{"compound": "a-Sb40Te22S38", "method": "r2SCAN with HSE06's shift", "remark": "a learned potential made the glass", "RI at 1550 nm": 3.553}
{"compound": "a-Ge40Se24S36", "method": "r2SCAN with HSE06's shift", "remark": "a learned potential made the glass", "RI at 1550 nm": 2.601}
{"compound": "a-Ge18Sb8Te9Se65", "method": "r2SCAN with HSE06's shift", "remark": "a learned potential made the glass", "RI at 1550 nm": 2.706}
{"compound": "amorphous 72ZrO2·28PbO", "method": "r2SCAN with HSE06's shift", "remark": "a learned potential made the glass", "computed Tauc-plot optical bandgap [eV]": 3.83, "RI at 633 nm": 2.237}